First-principles data

LDA run on ordered In0.25Ga0.5Al0.25Sb0.25As0.75 in No. 8 finished: energy of mixing from InGa2AlSb4 and InGa2AlAs4 in the Cm structure = 14.09 meV/atom